At the rev-vdW-DF2 level, the reaction Al(CH₃)₂ClI* + ZrI₃* → Zr(CH₃)I₃* + Al(CH₃)ClI* on Al-terminated D023-ZrAl₃(110) (remark: this method missed its lab check; the barrier may be too low, as DFT didn't follow the whole path) shows an E_act vs. separately adsorbed reactants of 0.94 eV. At the HSE06 on r2SCAN geometries level, an In atom (bonded to 5 O; 2.93 Å from the defect) at an O vacancy holding two H (charge 0; as two H on metals; the missing O was bonded to 2 In and 1 Zn; nearest metals Zn at 2.0 Å, In at 2.1 Å, Zn at 2.9 Å, In at 3.1 Å and Zn at 3.4 Å) in amorphous In-Ga-Zn-O (In:Ga:Zn = 2:1:2) (remark: such values missed their lab check, which had only other elements; a learned potential made the glass; includes a lasting rearrangement of the glass) shows a nuclear quadrupole interaction constant C_Q(¹¹⁵In) of -69 MHz. According to HSE06 on r2SCAN geometries, an In atom (bonded to 5 O; to 6 O without the defect; 3.31 Å from the defect) at an O vacancy (charge +2; the missing O was bonded to 4 Zn; nearest metals Zn at 2.0 Å, Zn at 2.4 Å, Zn at 2.8 Å, Zn at 2.8 Å and Zn at 3.1 Å) in a-InZnO (In:Zn = 1:2) (remark: such values missed their lab check, which had only other elements; a learned potential made the glass; includes a lasting rearrangement of the glass; the sign means little, as η is near 1) has a nuclear quadrupole interaction constant C_Q(¹¹⁵In) of 251 MHz. At the ωB97M-V/SMD//B3LYP-D4 with no outer waters level, aqueous [Ti(C5H7O2)(H2O)4]²⁺ (octahedral, doublet, ligand bound by 2 carbonyl O; ligand, in any protonation state: acetylacetonate) shows a lowest Wiberg bond order from Ti to the ligand's carbonyl O of 0.58, a highest Wiberg bond order from Ti to the ligand's carbonyl O of 0.60, a minimum Ti–water Wiberg bond order of 0.33 and a largest Ti–O(water) Wiberg bond index of 0.38. According to DFT-LDA, polar o-ZrO₂ with 3.12% of the cations replaced by Zn and 1.56% of the O sites left vacant as compensation ((111) film at +2% biaxial strain, one quasi-random Zr31ZnO63 cell, uniform polarization reversal with oxygen crossing the cation planes, through Pbcm) (remark: the same calculation in r2SCAN+rVV10 missed its lab check; real films switch at far lower fields) has an intrinsic coercive field for forward switching, from the steepest slope of the energy path of 16.0 MV/cm and an intrinsic switching field from the maximum slope of the energy path, backward of 14.4 MV/cm. According to TASK, a vacancy on the P site near the interface of Al₂O₃ and In-terminated InP (001) (8.0 Å into the InP from interface 1, the upper cation-terminated (001) face of InP against Al2O3, at a site bonded to 4 In) (remark: one site in one model; shallow levels aren't counted) has a lowest-energy charge state with the Fermi level at the InP valence band edge of 1 e and a stable defect charge state at EF = EC of InP of -1 e. According to DFT (PBEsol), a defect pair of a Zr vacancy and Cu incorporated on the Zr sublattice in B1 zirconium mononitride (in the lowest form on its migration path) (remark: not checked against measurements) has an Ω_rel of -1.0 Å3. At the LAK on r2SCAN geometries level, a Ga atom (neighbours O at 1.76, 1.77 and 1.79 Å; nearest metal Zn at 2.84 Å; 2.59 Å from the defect) at an O vacancy (charge +2; the missing O was bonded to 1 Ga and 2 Zn; nearest metals Zn at 1.7 Å, Ga at 2.6 Å, Zn at 3.1 Å, Zn at 3.2 Å and Ga at 3.3 Å) in a-GaZnO (Ga:Zn = 1:2) (remark: such values missed their lab check; a learned potential made the glass) shows a nuclear quadrupole coupling constant C_Q of ⁷¹Ga of 63.6 MHz and a quadrupolar asymmetry parameter ηQ of 0.19. According to LAK on r2SCAN geometries, an O atom (bonded to 1 In and 2 Ga; 3.49 Å from the defect) (the lower in coupling of 2 such) at interstitial H (charge -1; as a hydroxyl; nearest metals Ga at 2.3 Å, Ga at 2.5 Å, Ga at 2.5 Å, Ga at 2.9 Å and In at 3.3 Å) in amorphous In-Ga-Zn-O (In:Ga:Zn = 1:4:1) (remark: such values missed their lab check; a learned potential made the glass; metals trap two of the electrons, and in HSE06 such forms are almost never as stable as charge +1; includes a lasting rearrangement of the glass) has an electric quadrupole coupling constant C_Q of the O-17 nucleus of 4.25 MHz. According to ωB97X-D3(BJ), gaseous Hf(OB(OSiH3)2)Cl3 has an electric dipole moment of 4.49 D. At the ωB97M-V/SMD//B3LYP-D4 level, the aqueous GeH₃-H + NH₂O⁻ reaction (Ge-H bond broken) (3 further explicit waters, etchant at 1 mol/L, direct path with no adduct) (remark: this method missed its lab check; a lower path may exist; ωB97M-V's barriers for Ge and SiGe are far above those from measured etch rates) shows a largest free energy barrier at 25 °C measured from the reactants or any preceding minimum of 117.0 kJ mol⁻¹, a log₁₀(k_TST/s⁻¹) per bond (25 °C, [etchant] = 1 M) of -7.7 and a dilute-limit log k at 25 °C (k = second-order Eyring rate constant per bond in M⁻¹ s⁻¹) of -7.7. At the DFT (r2SCAN) level, V_O near the interfaces of a ZrO₂/SiO₂ bilayer on Si(001) (2.7 Å into the amorphous SiO2 from interface 3, the second interface of SiO2 with ZrO2, at a site bonded to 1 Si + 1 Zr) (remark: one site in one model; includes a wider rearrangement of the stack; the same calculation in HSE06 missed its lab check) shows a defect effective U parameter centered on charge state +1 of 0.19 eV. According to r2SCAN with semicore states, an O atom (bonded to 2 In and 2 Zn at 1.95 to 2.18 Å) in a-InZnO (In:Zn = 1:1) (defect-free, quenched sample 6) (remark: such values missed their lab check; a learned potential made the glass) has an electric quadrupole coupling constant C_Q of the O-17 nucleus of 2.31 MHz. At the RPBE//r2SCAN+rVV10 level, bare Mo(211) following nitrogen adsorption, 8.3 × 10¹⁴ cm⁻² N added (0.97 nm² cell) (remark: a rebuilt layer, which a real surface needn't reach; r2SCAN+rVV10 missed its lab check on level shifts; r2SCAN+rVV10's magnetism here may be an artefact) shows a WF of 4.33 eV and a work function change upon surface modification of 0.40 eV. According to r2SCAN on PBEsol geometries, randomly placed Ir atoms on Al sites in Al (Fm-3m) (12.0 per 100 lattice sites) has a N(EF) of 0.33 states/(eV atom). At the DFT (r2SCAN) level, a defect pair of Re incorporated on the Mo sublattice and N incorporated on the S sublattice in molybdenite (molybdenum(IV) sulfide) (P6₃/mmc, #194) (2H polytype, at the measured lattice, charge 0, Cs symmetry, atom: the defect's N, with 1 Re and 2 Mo as neighbours) shows a highest local vibrational mode (LVM) frequency with only this atom allowed to move of 565 1/cm, an Einstein wavenumber along the intermediate principal axis (all other atoms fixed) of 543 1/cm and a single-atom vibrational frequency in the softest direction with all other atoms frozen of 530 1/cm.